Q: What does r²SCAN+rVV10 give for the reaction MoOF4 → MoOF3* + F* at a full inhibitor layer of acetic acid (bound by AcOH + OH* → C2H3O2* + H2O; 3.4 per nm²) on OH-terminated amorphous SiO2 (4.1 OH nm⁻²) (cell footprint 1.45 nm²) (remark: one patch of a glass that a learned potential made; the slab has a lower form)?
A: The Bader charge of the reacting Si atom at the transition state is 3.36 e, the Bader charge of the reacting O atom at the transition state is -1.43 e, the Bader charge of the reacting Mo atom at the transition state is 2.96 e and the Bader charge of the reacting F atom at the transition state is -0.83 e.

Task: estimate the r²SCAN+rVV10 result for the reaction N-SiH2(NEt2)* + NH2 → N-SiH(NEt2)* + NH3 (hydrogen abstraction by a radical; following N-H* + SiH2(NEt2)2 → N-SiH2(NEt2)* + HNEt2; the grafted Si is bonded to one NH of the surface) on β-Si3N4(0001) with 6.0 NH2 and 6.0 NH per nm² (1.50 nm² cell) (remark: charges from the smooth valence density).
Answer: Bader charge on the reacting Si atom in the transition state 2.81 e, Bader charge on the reacting H atom in the transition state -0.50 e and Bader charge on the reacting N atom in the transition state -0.94 e